First-principles data

bismuth selenochloride (Pnma), (001) surface plane, 11.7 Å film
functional: DFT-LDA
electron affinity (EA): 4.74 eV

SnHfO4 (Cmmm), (100) surface plane, 6.8 Å film
functional: DFT-LDA
remark: doubtful: it includes the strain energy of another functional's geometry
surface energy: 1.11 J/m^2

MnPTe3, substitutional Si on the P site in a sheet, 1 in 6
functional: DFT (PBEsol)
workfunction: 4.44 eV

BiIn2SbTe6 (Cm), sheet, 1 layer
functional: PBE+D3(BJ)
cleavage energy: 0.44 J/m^2

BaSrMgWO6 (F-43m)
functional: BLYP
VRH shear modulus G: 70.49 GPa
E_Hill: 176.6 GPa

lithium niobate, slab cut parallel to the (10-11) plane, about 9 Å thick, with Se for the outermost O
functional: DFT (PBE)
calculated bandgap: 2.11 eV

rock-salt SrO (Fm-3m)
functional: rigid-ion Morse (force field)
maximum zone-centre phonon frequency ω_max of the modelled cell: 428.4 1/cm

Ga2AlP2As (P3m1), Si substituting for As, 1 in 4
functional: r²SCAN0
calculated energy separation between the highest filled and lowest empty states: 0.000 eV